First-principles data

In3CuPd2Er3 in P-62m by r2SCAN+rVV10 => volume 20 Å³ per atom